## zinc-blende SiGe (F-43m)
r2SCAN meta-GGA results
cell length a: 5.544 Å
volumetric mass density: 3.926 g/cm³
average nearest-neighbor distance: 2.400 Å
shortest Ge–X distance (X in the first shell): 2.400 Å
maximum first-shell bond length around germanium: 2.400 Å

## antiperovskite Ba3SnO
B3PW91 results
calculated energy band gap: 0.00 eV

## ordered Ba0.25Sr0.75Sn0.25Ge0.75 (Pmm2)
DFT-LDA results
calculated energy band gap: 0.00 eV

## ordered In0.5Al0.5N (P3m1)
evGW0@r2SCAN results
calculated energy band gap: 2.16 eV
measured: In0.5Al0.5N (alloy, wurtzite, P63mc): optical gap 2.56 eV (film, sputtered on sapphire, degenerate n-type 10^20-10^21 cm-3, Burstein-Moss shifted)

## N1 Sb1 Ti2 (R3m)
HSE06 hybrid DFT results
electronic density of states near the Fermi level (within about 0.2 eV): 0.349 states/eV per atom
⟨vF⟩: 5.876 10⁵ m/s

## Cd1 Cu1 O1 S1 (P4/nmm)
PBEsol+DMFT results
largest local d moment surviving at long times in the paramagnet: 0.729 μB
largest instantaneous d-shell magnetic moment: 0.880 μB

## L12 TaIr3, under 2 GPa
HSE06 hybrid DFT results
remark: without LO-TO splitting
highest phonon wavenumber at q = 0 (without LO–TO splitting): 191 1/cm

## Au2 Cd1 Ge1 S1 Se1 Te2 (Cm)
DFT (PBEsol) results
heat of formation: -0.11 eV/atom

## Li2 Si1 Te3 (Cc)
DFT (PBEsol) results
harmonic average of the effective mass of holes over crystal directions: 0.456 m₀
VRH shear modulus G: 7.32 GPa
isotropic Young's modulus in the Voigt–Reuss–Hill (VRH) scheme: 19.73 GPa
Poisson's ratio νH in the Hill approximation: 0.348
longitudinal wave velocity of the polycrystalline aggregate: 2.768 km/s

## Zr2Ru (P-3m1)
HSE12 results
bulk elastic modulus: 151 GPa

## Be1 P1 Rb1 (P63/mmc)
TPSS results
calculated smallest direct gap: 1.024 eV

## Ti2MoCu (P4/mmm)
HSE06 hybrid DFT results
frequency of the lowest Γ-point optical mode (negative values denote imaginary frequencies): 106.9 1/cm